DFT results

According to r2SCAN meta-GGA, GdY2Mg3Ru2Pt (Amm2, orthorhombic) has a nearest neighbours (Mg–Pt) of 2.69 Å, a nearest neighbours (Mg–Ru) of 2.80 Å, a nearest neighbours (Gd–Ru) of 2.97 Å and a nearest neighbours (Y–Ru) of 2.98 Å.

At the r2SCAN+rVV10 level, Ag2In2TeS3 (C2, monoclinic) shows a bulk modulus of 55 GPa.

According to r2SCAN+rVV10, Ag2PbAuCl8 (P2/m) has a volume of 26.3 Å³ per atom.

At the r2SCAN+rVV10 level, rocksalt LaS (Fm-3m, cubic) shows a unscreened plasma energy of free electrons of 5.89 eV, a lowest plasmon of 11.83 eV, a plasmonic quality −ε1/ε2 at 633 nm of 1.7, a sunlight absorbed by an opaque piece of 36 %, a daylight through a 10 nm film of 79 % and a mean interband ε2 from 800 to 2500 nm of 3.5.

At the r2SCAN+rVV10 level, LiPbPuBr6 (P-31c, trigonal) shows an energy above hull of 37 meV/atom, a cohesive energy of 3.49 eV/atom, a density of 5.44 g/cm³ and a formation energy with spin-orbit coupling of -1.515 eV/atom.

According to r2SCAN meta-GGA, Ta2Ni (Fmmm, orthorhombic) has a plasma frequency of 5.68 eV, a rms Fermi velocity of 4.88 ×10⁵ m/s, a resistivity times mean free path of 7.90 ×10⁻¹⁶ Ω m², a lowest plasma frequency of 4.89 eV, a highest plasma frequency of 6.97 eV and a resistivity times mean free path along best axis of 4.90 ×10⁻¹⁶ Ω m².

At the r2SCAN meta-GGA level, Ag4SbS5 (I4/m, tetragonal) shows a mean Bader basin volume (Ag) of 17.5 Å³, a mean Bader basin volume (Sb) of 16.7 Å³ and a mean Bader basin volume (S) of 21.3 Å³.

At the r2SCAN meta-GGA level, Mg5Ag4Ga (P4/mmm, tetragonal) shows a width of hyperbolic range of 0.00 eV and a mean interband ε2 from 800 to 2500 nm of 31.